Simulation summary

* Ta4Ru (space group I4/m): r2SCAN unscreened Drude plasma energy 5.24 eV, minimum unscreened ħω_p over polarizations 4.85 eV, energy of the lowest-lying plasmon 9.85 eV, plasmonic quality factor −ε1/ε2 at 633 nm 0.12, solar absorptance of an opaque sample 36 %, T_vis of a 10 nm film 19 %
* Ge2Rh2Tm (space group I4/mmm, #139): r2SCAN (remark: metallic, and in good metals electrons carry most of the heat) Pugh's ratio B/G 2.21, longitudinal wave speed cL 4.89 km/s, shear-wave speed cs 2.60 km/s, Debye-averaged speed of sound 2.90 km/s, Debye temperature 336 K, minimum lattice thermal conductivity κ_min 0.85 W m-1 K-1
* Ga2Pd9Pt (space group P4/mmm, #123): r2SCAN σ_abs/V for a small spherical nanoparticle in water at λ = 400–700 nm 16 μm²/μm³, σ_abs/V for a small spherical nanoparticle in water at λ = 700–1350 nm 3.2 μm²/μm³
* La2PdTe (space group Cmcm, #63): r2SCAN+rVV10 σ_abs/V for a small spherical nanoparticle in water at λ = 400–700 nm 18 μm²/μm³, σ_abs/V for a small spherical nanoparticle in water at λ = 700–1350 nm 12 μm²/μm³
* CdN2Si (space group Pna2_1, #33): r2SCAN elastic stiffness C44 104 GPa, elastic stiffness C55 71.5 GPa, elastic stiffness C66 112 GPa
* Co2F7KRb2 (space group Imm2, #44): r2SCAN+U shifted to the HSE06 gap optical absorption edge at 1 μm⁻¹ (direct transitions only) 6.13 eV, computed onset–gap separation (E_onset − E_gap) 1.01 eV, optical absorption edge at 10 μm⁻¹ (direct transitions only) 7.22 eV, optical absorption coefficient for vertical transitions at a wavelength of 589 nm 0.00 per μm, theoretical maximum power conversion efficiency of a 0.5 μm thick solar cell from direct absorption 0.0 %
* Fe8TiZr3 (space group R3m, #160): r2SCAN volume 14.5 Å^3/atom
* FeO9P3 (space group P2_12_12_1, #19): r2SCAN+U P–O nearest-neighbor distance 1.48 Å, Fe–O nearest-neighbor distance 1.98 Å
* C4H8Cl4N3O2P3 (space group Cc, #9): r2SCAN+rVV10 shifted to the HSE06 gap static refractive index n(0) 1.67, electronic contribution to the dielectric constant 2.80, index of refraction at 589 nm 1.69, birefringence Δn at long wavelengths 0.027, birefringence value (Δn) at λ = 589 nm 0.028, Abbe number 54
* BaGaGe (space group P6_3/mmc, #194): r2SCAN σ_abs/V for a small spherical nanoparticle in water at λ = 400–700 nm 12 μm²/μm³, σ_abs/V for a small spherical nanoparticle in water at λ = 700–1350 nm 7.3 μm²/μm³
* BiO6Pr3 (space group R-3, #148): r2SCAN volume 17.7 Å^3/atom
* Cs2MgH4 (space group Pnma): r2SCAN E_hull 6 meV/atom, cohesive energy of the solid 2.10 eV atom⁻¹, density ρ 2.99 g/cm³
* As3Mg4NaO12 (space group I-42d, #122): r2SCAN shifted to the HSE06 gap optical absorption edge at 1 μm⁻¹ (direct transitions only) 5.82 eV, computed onset–gap separation (E_onset − E_gap) 0.21 eV, optical absorption edge at 10 μm⁻¹ (direct transitions only) 6.49 eV, optical absorption coefficient for vertical transitions at a wavelength of 589 nm 0.00 per μm, theoretical maximum power conversion efficiency of a 0.5 μm thick solar cell from direct absorption 0.0 %
* Fe2La3Si7 (space group Cmmm, #65): r2SCAN La-5d N(EF) per eV per La atom 0.33, La-4f N(EF) per eV per La atom 0.073, Fe-3d N(EF) per eV per Fe atom 0.78, Si-3p N(EF) per eV per Si atom 0.18
* RbFeIO6 (space group P312): r2SCAN I–O nearest-neighbor distance 1.89 Å, Fe–O nearest-neighbor distance 1.91 Å, Rb–O nearest-neighbor distance 2.88 Å
* Cu3Ni (space group C2/m, #12): r2SCAN 3d orbital population per Ni atom (occupied states) 9.0, centre of gravity of the occupied Ni 3d states with respect to the Fermi energy -1.43 eV, 3d orbital population per Cu atom (occupied states) 9.8, centre of gravity of the occupied Cu 3d states with respect to the Fermi energy -3.03 eV